We ran PBE on Pt2MnGa (Fm-3m) and found that its magnetic moment per atom is 1.0 μB per atom.
In experiments on SiC (3C, F-43m), the smallest direct gap is 6.0 eV (298 K). When silicon carbide (P3m1) is calculated with r2SCAN, the theoretical minimum vertical band gap is 3.299 eV.